DFT results

Hg₄PbSe₄Te (Imm2)
functional: DFT-r2SCAN
D_calc: 7.398 g/cm^3
mean nearest-neighbour (NN) spacing: 2.729 Å
a: 4.460 Å
lattice parameter b: 4.528 Å
cell length c: 32.30 Å
mean Pb-site bond distance (CN = 4): 3.035 Å

magnesium cadmium oxide (Mg₂CdO₃) (P4₂/mmc)
functional: DFT-r2SCAN
D_calc: 3.538 g/cm^3
mean nearest-neighbour (NN) spacing: 2.012 Å
a: 5.751 Å
cell length c: 5.933 Å
mean Cd-site bond distance (CN = 4): 2.164 Å

Na₂SbO₃F (I4mm)
functional: DFT-r2SCAN
D_calc: 4.294 g/cm^3
mean nearest-neighbour (NN) spacing: 2.026 Å
a: 3.867 Å
cell length c: 12.14 Å
mean Na-site bond distance (CN = 9): 2.663 Å

intermetallic Ga₇Al (P6̄m2)
functional: DFT-PBEsol
D_calc: 6.082 g/cm^3
mean nearest-neighbour (NN) spacing: 2.897 Å
a: 5.808 Å
cell length c: 4.814 Å
mean Ga-site bond distance (CN = 12): 2.919 Å

MoZn5 (Cmmm)
functional: DFT-PBEsol
D_calc: 8.455 g/cm^3
mean nearest-neighbour (NN) spacing: 2.654 Å
a: 3.760 Å
lattice parameter b: 11.51 Å
cell length c: 3.840 Å
mean Zn-site bond distance (CN = 12): 2.694 Å

titanium tantalum carbide (TiTa₂C₂) (Immm)
functional: DFT-r2SCAN
D_calc: 11.32 g/cm^3
mean nearest-neighbour (NN) spacing: 2.155 Å
a: 3.134 Å
lattice parameter b: 4.358 Å
cell length c: 9.315 Å
mean Ta-site bond distance (CN = 4): 2.165 Å

MnIr2 (Cmmm)
functional: DFT-r2SCAN
D_calc: 17.50 g/cm^3
mean nearest-neighbour (NN) spacing: 2.661 Å
a: 3.830 Å
lattice parameter b: 11.62 Å
cell length c: 3.749 Å
mean Mn-site bond distance (CN = 12): 2.708 Å

Na₂MnI₅Br (I4mm)
functional: DFT-r2SCAN
D_calc: 3.841 g/cm^3
mean nearest-neighbour (NN) spacing: 2.777 Å
a: 7.967 Å
cell length c: 11.11 Å
mean Na-site bond distance (CN = 12): 3.981 Å

iridium bismuth telluride (IrBiTe) (P2₁3)
functional: DFT-r2SCAN
D_calc: 12.40 g/cm^3
mean nearest-neighbour (NN) spacing: 2.706 Å
a: 6.567 Å
mean Te-site bond distance (CN = 4): 2.741 Å
measured: IrBiTe (pyrite-type derivative): density = 12.79 g/cm³ (298 K, X-ray density)

InGa3PSb3 (Amm2)
functional: DFT-r2SCAN
D_calc: 5.302 g/cm^3
mean nearest-neighbour (NN) spacing: 2.580 Å
a: 4.295 Å
lattice parameter b: 8.607 Å
cell length c: 12.20 Å
mean Sb-site bond distance (CN = 4): 2.684 Å

InGa2As3 (C2/m)
functional: DFT-r2SCAN
D_calc: 5.316 g/cm^3
mean nearest-neighbour (NN) spacing: 2.484 Å
a: 13.84 Å
lattice parameter b: 4.100 Å
cell length c: 11.72 Å
angle β between the conventional lattice vectors a and c: 115.9 °

BAl₄AsSb₄ (R3m)
functional: DFT-r2SCAN
D_calc: 4.272 g/cm^3
mean nearest-neighbour (NN) spacing: 2.518 Å
a: 4.212 Å
cell length c: 51.65 Å
mean B-site bond distance (CN = 4): 2.448 Å

cesium magnesium antimonide (CsMg₄Sb₃) (P4/mmm)
functional: DFT-r2SCAN
D_calc: 3.820 g/cm^3
mean nearest-neighbour (NN) spacing: 3.003 Å
a: 4.739 Å
cell length c: 11.53 Å
first-shell ⟨d⟩ at the Sb site: 2.903 Å

A15 tungsten, biaxially strained by -1.5% in the (001) plane
functional: DFT-r2SCAN
D_calc: 19.36 g/cm^3
mean nearest-neighbour (NN) spacing: 2.576 Å
shortest center-to-vertex distance in the W coordination polyhedron: 2.488 Å
largest W–ligand distance in the first coordination shell: 3.095 Å
(001) out-of-plane strain: 0.744 %
measured: unstrained W (β (A15), Pm-3n): density = 19 g/cm³

tin nickel antimonide (SnNiSb) (F4̄3m)
functional: DFT-r2SCAN
D_calc: 7.919 g/cm^3
mean nearest-neighbour (NN) spacing: 2.731 Å
a: 6.307 Å
mean Sn-site bond distance (CN = 4): 2.731 Å

CsAgSi2 (P42/mmc)
functional: DFT-r2SCAN
D_calc: 2.521 g/cm^3
mean nearest-neighbour (NN) spacing: 2.656 Å
a: 6.779 Å
cell length c: 8.514 Å
nearest-neighbor distance averaged over Si atoms: 2.068 Å

aluminum gallium tin iodide (AlGaSnI₆) (R3)
functional: HSE06+D3
D_calc: 4.162 g/cm^3
mean nearest-neighbour (NN) spacing: 2.630 Å
a: 7.477 Å
cell length c: 24.15 Å
average distance from Ga to its 4 nearest neighbors: 2.610 Å
average distance from Al to its 4 nearest neighbors: 2.529 Å

W4SiC3 (Fmm2)
functional: DFT-r2SCAN
D_calc: 14.22 g/cm^3
mean nearest-neighbour (NN) spacing: 2.251 Å
a: 5.915 Å
lattice parameter b: 5.986 Å
cell length c: 10.55 Å
average distance from C to its 6 nearest neighbors: 2.267 Å

Pb₄SSe₃ (P4/mmm)
functional: DFT-HSE06
D_calc: 7.934 g/cm^3
mean nearest-neighbour (NN) spacing: 3.035 Å
a: 4.327 Å
cell length c: 12.27 Å
mean Pb-site bond distance (CN = 6): 3.062 Å

Y2Si3Al3 (Pmmm)
functional: DFT-r2SCAN
D_calc: 3.867 g/cm^3
mean nearest-neighbour (NN) spacing: 2.899 Å
a: 4.193 Å
lattice parameter b: 4.336 Å
cell length c: 8.101 Å
mean Si-site bond distance (CN = 12): 2.959 Å

intermetallic NaGaSn (P6₃/mmc)
functional: DFT-HSE06
D_calc: 4.167 g/cm^3
mean nearest-neighbour (NN) spacing: 2.909 Å
a: 4.490 Å
cell length c: 9.652 Å
mean Sn-site bond distance (CN = 3): 2.592 Å

lanthanum scandium indium nitride (La₂Sc₂InN₅) (R3m)
functional: DFT-r2SCAN
D_calc: 6.407 g/cm^3
mean nearest-neighbour (NN) spacing: 2.378 Å
a: 3.437 Å
cell length c: 41.99 Å
mean La-site bond distance (CN = 6): 2.548 Å

Ba2GaSbO6 (Fm-3m)
functional: DFT-r2SCAN
D_calc: 7.132 g/cm^3
mean nearest-neighbour (NN) spacing: 2.175 Å
a: 8.060 Å
mean Sb-site bond distance (CN = 6): 2.004 Å

barium calcium sulfide (BaCa₂S₃) (Immm)
functional: DFT-r2SCAN
D_calc: 3.268 g/cm^3
mean nearest-neighbour (NN) spacing: 2.878 Å
a: 4.170 Å
lattice parameter b: 6.039 Å
cell length c: 12.66 Å
mean Ca-site bond distance (CN = 6): 2.939 Å